Relaxed structures from a DFT study of a free-standing (001) film of 6 cation layers cut from tetragonal (P42/nmc) Hf0.5Zr0.5O2; indexed on a 3.6 × 3.6 × 5.2 Å cell, Hf and Zr in alternate planes, with 1 × (O replaced by 2 Cl) on each face per 26 Å² cell

They can include metastable forms, forms that only their symmetry keeps from distorting, and reference structures, such as a clean host or a free molecule. Many lattices were held, and may come from another functional. Learned potentials proposed many of the starting structures, and made any amorphous part.

A film (4 Cl, 6 Hf, 22 O and 6 Zr atoms), relaxed in r2SCAN+rVV10:
38
Lattice="5.0628 0 0 0 5.0632 0 0 0 30.6" pbc="T T F"
Cl 3.98 1.484 7.004
Cl 1.536 3.51 7.079
O 4.121 4.129 8.092
Zr 2.688 5.011 8.874
Hf 5.015 2.685 8.956
O 3.785 1.352 9.961
O 1.342 3.864 9.988
O 1.253 1.333 10.158
O 3.841 3.82 10.517
Hf 0.085 0.118 11.333
Zr 2.498 2.532 11.487
O 3.724 1.057 12.478
O 1.043 3.793 12.519
O 1.213 1.281 12.856
O 3.505 3.524 13.081
Hf 4.997 2.487 14.003
Zr 2.454 5.015 14.027
O 3.696 1.28 15.043
O 1.158 3.713 15.125
O 1.157 1.181 15.474
O 3.695 3.811 15.558
Zr 2.451 2.485 16.574
Hf 4.994 5.022 16.594
O 3.497 0.987 17.518
O 1.203 3.812 17.743
O 1.036 1.261 18.08
O 3.711 3.582 18.125
Zr 2.49 5.061 19.113
Hf 0.076 2.647 19.267
O 3.832 1.286 20.083
O 1.244 3.863 20.441
O 1.333 1.331 20.612
O 3.776 3.882 20.64
Hf 5.005 0.151 21.644
Zr 2.679 2.477 21.726
O 4.11 1.595 22.509
Cl 1.527 0.975 23.521
Cl 3.97 4.013 23.596
